| Crystal | Symmetry | System | Functional | Remark | Result |
|---|---|---|---|---|---|
| MgCd4S5 | I-4 | V_Cd | r2SCAN+rVV10 with HSE06 band edges | further charges may be stable | zero phonon line (electron capture at charge -1) 1.15 eV; relaxation energy (electron capture at charge -1) 0.58 eV; mean phonon energy (electron capture at charge -1) 18 meV; lower bound on the Huang Rhys factor (electron capture at charge -1) 32.2; classical barrier to nonradiative capture (electron capture at charge -1) 0.14 eV; emission peak if radiative (electron capture at charge -1) 0.58 eV |
| Bi2Ti2O7 | C2/m | (010) surface, ending in Bi over 2 O, from the bulk band edges | hybrid DFT (HSE06) | - | electron affinity 2.3 eV |